{"formula": "wurtzite GaN", "case": "Fe–B complex (Fe_{Ga}–B_{Ga}), charge -1, spin 2, about C1 symmetry, nucleus: Ga with 4 N at 1.90 to 2.01 Å, 3.09 Å from the atom with the most spin", "xc": "PBEsol on HSE06 geometries", "quadrupole coupling eQVzz/h of ⁶⁹Ga [MHz]": -15.9, "net spin on the atom (in its Voronoi cell) [electrons]": 0.011}
{"formula": "β-Ga2O3", "sg": "C2/m", "case": "Sb on Ga's site, charge +1, spin 1/2, on the Ga site with 6 O at a mean 2.00 Å, about Cs symmetry, nucleus: Ga with 4 O at 1.82 to 1.86 Å, 3.37 Å from the atom with the most spin, mean of 2 alike", "xc": "r2SCAN on HSE06 geometries", "remark": "this charge is never the stable one", "quadrupole coupling eQVzz/h of ⁶⁹Ga [MHz]": 17.0, "net spin on the atom (in its Voronoi cell) [electrons]": 0.006}